First-principles data

According to DFT-HSE06, the vacancy-H pair (V_B–H_i) in BN (F-43m) (+1 charge state, S = 3/2, near-C3v symmetry) (remark: a state with opposed spins is lower; not HSE06's ground state) has a total spin-up minus spin-down population of the B atoms of -0.04 electrons, a total spin-up minus spin-down population of the H atoms of 0.08 electrons and a total spin-up minus spin-down population of the N atoms of 2.95 electrons.